Calculated properties

1. Sc6ZnAl5 (space group Cmmm, no. 65): r2SCAN lattice parameter a 4.752 Å, length of lattice vector b 14.26 Å, c 6.753 Å, ρ_calc 3.411 g cm⁻³, nearest-neighbor distance averaged over all atoms 2.897 Å, shortest interatomic distance 2.883 Å
2. Nb3V2N5 (space group P-6m2, no. 187), neutral Vac_V, 40-atom cell, μi = μi(pure element): PET-OMat-S (machine-learned potential) formation enthalpy 3.82 eV
3. HfZr5N3 (space group Cmmm, no. 65), neutral V_Hf, supercell of 36 atoms: vdW-DF2 N(E) within ~0.4 eV of EF 0.599 states/eV per atom
4. Cu2SiSe3(010) slab (space group Cc, no. 9), 11.6 Å thick film: LDA (remark: doubtful: it includes the strain energy of another functional's geometry) specific surface energy 0.60 J m⁻²
5. Cu2SnS2Se(110) slab (space group Cmc2_1, no. 36), 5.8 Å thick film: r2SCAN ionization energy 5.18 eV
6. Mn4GaAl5(010) slab (space group C2/m, no. 12), 7.9 Å thick film: r2SCAN+rVV10 N(E) within ~0.2 eV of EF 0.584 states/eV per atom, spin polarization ratio near the Fermi energy -26.81 %, maximum local spin moment 3.766 μ_B
7. VRuIrGa (space group F-43m, no. 216): PBEsol+DMFT maximum long-time d-shell magnetic moment in the paramagnetic phase 0.828 μ_B, largest instantaneous d-shell moment m_inst 1.939 μ_B, quasi-particle mass in units of the bare band mass 1.706
8. H6PNO4 (space group I-42d, no. 122), Si_P, 1/4 substitution: r2SCAN total spin moment per cell 1 μ_B
9. A15 Ti3Ir, W_Ti, 1/24 substitution: r2SCAN lattice parameter a 4.997 Å, average distance from the dopant site to its 14 nearest neighbors 2.898 Å, change in average atomic volume -0.164 %
10. SrMg2As2(10-11) slab (space group P-3m1, no. 164), 13.5 Å thick film: PBEsol computed bandgap energy 1.37 eV
11. NiTa2O6 (space group P42/mnm), Mo substituting for Ni, 1 in 4: r2SCAN lattice parameter a 4.752 Å, c 9.116 Å, average distance from the dopant site to its 6 nearest neighbors 2.100 Å, change in average atomic volume 1.401 %
12. Mg3LaAl8 (space group P3m1, no. 156), Ge_Al (site 1 of 4), Ge doping level: 4.17%: r2SCAN N(E) within ~0.4 eV of EF 0.394 states/eV per atom
13. In2Al (space group Fddd, no. 70), neutral Al_In (13-fold site), supercell of 36 atoms: r2SCAN avg. 1NN radial relaxation around the defect (+ outward, − inward) -0.065 Å, largest displacement magnitude among host-lattice atoms 0.246 Å
14. UGe3(111) slab (space group Pm-3m, no. 221), 7.2 Å thick film: mBEEF (remark: doubtful: it includes the strain energy of another functional's geometry) specific surface energy 1.31 J m⁻²
15. Pb4SSe3 (space group Imm2, no. 44), Ga_Pb (site 2 of 3), 1/16 substitution: r2SCAN substitution energy 1.12 eV
16. Zr2PdNiGe4 (space group Pm, no. 6), Sb_Ge (next to 3 Ge, 2 Ni, 2 Pd and 2 Zr), 1/16 substitution: r2SCAN N(E) within ~0.4 eV of EF 0.381 states/eV per atom